Q: What does r²SCAN give for Zr on Zn's site in ZnInGaO4 (space group R3m) (ordered model, charge +2)?
A: The distance from Zr to O (the nearest O) is 1.99 Å, the stretching force constant between Zr and O (the nearest O) is 13.2 eV/Å², the distance from Zr to O (the 2nd to 4th nearest O) is 2.00 Å, the stretching force constant between Zr and O (the 2nd to 4th nearest O) is 14.3 eV/Å², the distance from Zr to O (the 5th nearest O) is 2.34 Å and the stretching force constant between Zr and O (the 5th nearest O) is 1.2 eV/Å².

Q: What does r2SCAN ΔSCF give for a Ga atom (with a share of the trapped electrons; neighbours O at 1.88, 1.93 and 1.94 Å; nearest metal Zn at 2.46 Å; 3.49 Å from the defect) at interstitial H (charge -1; as a hydroxyl; nearest metals In at 2.3 Å, In at 2.5 Å, Zn at 2.5 Å, In at 2.6 Å and In at 2.8 Å) in amorphous multicomponent oxide with In, Ga and Zn cations in a mole ratio of 4:2:3 (remark: not checked against measurements; a learned potential made the glass; metals trap two of the electrons, and in HSE06 such forms are almost never as stable as charge +1; without the cell's charged background, about 0.2 eV higher per unit of positive charge)?
A: The core-level Ga 2p binding-energy shift (relative to its element's mean in the defect-free film) is -0.45 eV.

Q: What does ωB97M-V//ωB97X-D3(BJ) give for the gas-phase ion-pair formation e⁻ + Ni(C2Me2)(CO)2 → Ni(C2Me2)(CO)⁻ + CO⁺ + e⁻ (C2Me2: 2-butyne) (remark: not checked against measurements; the double hybrid and the other functionals disagree)?
A: The thermochemical threshold energy at 0 K is 15.31 eV.

Task: estimate the non-spin-polarized r2SCAN+rVV10//rev-vdW-DF2 in VASP result for the elementary step acac* + N<sub>2</sub>H<sub>4</sub>* -> Hacac* + NH<sub>2</sub>NH* on the Ru(0001) surface (Hacac: acetylacetone (enol), acac: acetylacetonate) (remark: the same calculation in rev-vdW-DF2 missed its lab check; these minima needn't be the lowest).
Answer: forward barrier from the local minimum just before the transition state 0.452 eV and reverse barrier from the local minimum just after the transition state 0.041 eV